Simulation summary

With PBEsol, we obtain for SbGaO3 (Pcca) a min. optical phonon freq. at Γ (imag. as negative) of -91.50 cm^-1, a mean clamped-ion dielectric constant of 5.274 and a long-wavelength refractive index n$_∞$ averaged over polarisation directions of 2.296.

Calculations on tetragonal CuAlBr$_4$ (copper(I) tetrabromoaluminate) (I$\bar{4}$, tetragonal) with PET-OMAD-S+D3(BJ) (machine-learned potential) yield a min. optical phonon freq. at Γ (imag. as negative) of 49.47 cm^-1, a mean phonon thermal conductivity κ$_{ph}$ at a temperature of 300 K of 0.712 W/m·K, a phonon thermal conductivity perpendicular to the c-axis at room temperature of 0.630 W/m·K, a lattice thermal conductivity parallel to c (300 K) of 0.876 W/m·K and a direction-averaged lattice contribution to the thermal conductivity at room temperature with every element isotopically pure of 0.713 W/m·K.

With PET-OMat-S (machine-learned potential), we obtain for tetragonal NiAuMg$_2$ (P4/mmm, tetragonal) a min. optical phonon freq. at Γ (imag. as negative) of 71.05 cm^-1.

With LDA, we obtain for tetragonal NaH$_2$N (P$\bar{4}$2$_1$m, tetragonal) a min. optical phonon freq. at Γ (imag. as negative) of 158.3 cm^-1.

Calculations on tetragonal PbSr$_3$Se$_4$ (P4/mmm, tetragonal) (-0.5% biaxial strain in the (001) plane) with r2SCAN yield a min. optical phonon freq. at Γ (imag. as negative) of 25.06 cm^-1, a mean clamped-ion dielectric constant of 6.865 and a long-wavelength refractive index n$_∞$ averaged over polarisation directions of 2.620.

With MACE-MPA-0 (machine-learned potential), we obtain for orthorhombic Cu$_2$SrO$_3$ (Pmmn, orthorhombic) (-0.5% uniaxial strain along [001]) a min. optical phonon freq. at Γ (imag. as negative) of 16.48 cm^-1.

With PBEsol, we obtain for orthorhombic AuLi$_4$NI$_2$ (Immm, orthorhombic) a min. optical phonon freq. at Γ (imag. as negative) of -136.0 cm^-1.

With r2SCAN, we obtain for monoclinic Zn$_7$S$_4$TeSe$_2$ (Cm, monoclinic) a min. optical phonon freq. at Γ (imag. as negative) of 42.47 cm^-1.

Calculations on cubic Pd$_2$CsH (Fd$\bar{3}$m, cubic) with MACE-MPA-0 (machine-learned potential) yield a min. optical phonon freq. at Γ (imag. as negative) of 45.88 cm^-1.

With HSE06, we obtain for rhombohedral BaSiF$_6$ (barium fluorosilicate) (R$\bar{3}$m, rhombohedral) a min. optical phonon freq. at Γ (imag. as negative) of 35.91 cm^-1.

Calculations on tetragonal MoCs$_2$OF$_5$ (I4mm, tetragonal) (-3.6% biaxial strain in the (001) plane, other dimensions held) with r2SCAN yield a min. optical phonon freq. at Γ (imag. as negative) of 67.96 cm^-1.

Calculations on orthorhombic ordered Cd$_{0.5}$Zn$_{0.5}$S (Pmn2$_1$, orthorhombic) with r2SCAN yield a min. optical phonon freq. at Γ (imag. as negative) of 48.58 cm^-1.

Calculations on orthorhombic InLiSSe (I2$_1$2$_1$2$_1$, orthorhombic) (-1.5% uniaxial strain along [100]) with PBEsol yield a min. optical phonon freq. at Γ (imag. as negative) of 69.91 cm^-1, a mean clamped-ion dielectric constant of 5.686 and a long-wavelength refractive index n$_∞$ averaged over polarisation directions of 2.385.

With r²SCAN+D3(BJ), we obtain for monoclinic ordered Cd$_{0.25}$Hg$_{0.75}$O (Pm, monoclinic) (-1% biaxial strain in the (010) plane) a min. optical phonon freq. at Γ (imag. as negative) of -54.15 cm^-1.

Calculations on monoclinic AlGaZnS$_2$O$_2$ (C2, monoclinic) (-1% biaxial strain in the (001) plane) with r2SCAN yield a min. optical phonon freq. at Γ (imag. as negative) of 108.3 cm^-1.

Calculations on monoclinic SrCF (C2/m, monoclinic) with r2SCAN yield a min. optical phonon freq. at Γ (imag. as negative) of 79.78 cm^-1, a mean clamped-ion dielectric constant of 2.712 and a long-wavelength refractive index n$_∞$ averaged over polarisation directions of 1.647.

Calculations on tetragonal ordered Cs$_{0.25}$K$_{0.25}$Rb$_{0.5}$MgP (I4mm, tetragonal) with HSE06 yield a min. optical phonon freq. at Γ (imag. as negative) of 64.04 cm^-1.

Calculations on Ru4Zn2AlGe (P4/mmm) with SevenNet-l3i5 (machine-learned potential) yield a min. optical phonon freq. at Γ (imag. as negative) of 55.43 cm^-1.

With PBEsol, we obtain for Mn6InGaC2 (Fm-3m) (+1% uniaxial strain along [001]) a min. optical phonon freq. at Γ (imag. as negative) of 111.0 cm^-1.

Calculations on rhombohedral ordered In$_{0.25}$Al$_{0.75}$As$_{0.25}$Sb$_{0.75}$ (R3m, rhombohedral) with r2SCAN yield a min. optical phonon freq. at Γ (imag. as negative) of 35.30 cm^-1.

With PBEsol, we obtain for cubic ordered Mg$_{0.75}$Hg$_{0.25}$S (P$\bar{4}$3m, cubic) (+3% biaxial strain in the (110) plane, other dimensions held) a min. optical phonon freq. at Γ (imag. as negative) of 57.48 cm^-1, a mean clamped-ion dielectric constant of 5.180 and a long-wavelength refractive index n$_∞$ averaged over polarisation directions of 2.276.

Calculations on trigonal ordered In$_{0.75}$Al$_{0.25}$As (P3m1, trigonal) (+1.5% biaxial strain in the (0001) plane, other dimensions held) with PBEsol yield a min. optical phonon freq. at Γ (imag. as negative) of 36.35 cm^-1.

Calculations on rhombohedral GaCo$_3$Mg$_2$ (R$\bar{3}$m, rhombohedral) (+2% biaxial strain in the (0001) plane, other dimensions held) with r2SCAN yield a min. optical phonon freq. at Γ (imag. as negative) of 140.5 cm^-1.

Calculations on cubic WSe$_3$ (tungsten triselenide) (Pm$\bar{3}$m, cubic) (+0.8% biaxial strain in the (001) plane) with r2SCAN (remark: doubtful) yield a min. optical phonon freq. at Γ (imag. as negative) of -82.12 cm^-1.

With PBEsol, we obtain for cubic AlCuPdIr (F$\bar{4}$3m, cubic) (-1% uniaxial strain along [110]) a min. optical phonon freq. at Γ (imag. as negative) of 151.8 cm^-1.

With PBEsol, we obtain for orthorhombic TaGe$_2$ (tantalum digermanide) (Fddd, orthorhombic) a min. optical phonon freq. at Γ (imag. as negative) of 95.11 cm^-1.

With PBEsol, we obtain for hexagonal ordered V$_2$In$_{0.5}$Ga$_{0.5}$C (P$\bar{6}$m2, hexagonal) a min. optical phonon freq. at Γ (imag. as negative) of 78.54 cm^-1, a phonon resistivity ρ$_{ph}$ perpendicular to c at room temperature of 18.41 μΩ·cm, a phonon-limited resistivity along the c axis at room temperature of 42.28 μΩ·cm, a λ of 0.291 and a 300 K electron mean free path of 6.028 nm.

Calculations on tetragonal LaSbO$_4$ (lanthanum orthoantimonate) (I4$_1$/a, tetragonal) with PBEsol yield a min. optical phonon freq. at Γ (imag. as negative) of 76.39 cm^-1.

With PBEsol, we obtain for tetragonal Al$_2$Pd$_2$VTa (P$\bar{4}$m2, tetragonal) a min. optical phonon freq. at Γ (imag. as negative) of 132.9 cm^-1.

With PET-OMat-S (machine-learned potential), we obtain for triclinic Ag$_2$BaGeSSe$_3$ (P1, triclinic) a min. optical phonon freq. at Γ (imag. as negative) of 34.99 cm^-1.

Calculations on Hf3TaC4 (Pmmm) with PBEsol yield a min. optical phonon freq. at Γ (imag. as negative) of 117.8 cm^-1, a λ of 0.368 and a 300 K electron mean free path of 10.56 nm.

Calculations on NbNi2 (I4/mmm) with BLYP yield a min. optical phonon freq. at Γ (imag. as negative) of 127.9 cm^-1.